Calculated properties

* YSc$_2$Bi$_2$Te (P6$_3$/mmc): r²SCAN density 7.12 g/cm³, energy above competing phases 20 meV/atom, cohesive energy 4.27 eV/atom, states at Fermi level 0.51 per eV per atom
* CoRh$_3$O$_6$ (R$\bar{3}$m): r2SCAN+U density 7.00 g/cm³, energy above competing phases 28 meV/atom, states at Fermi level 0.30 per eV per atom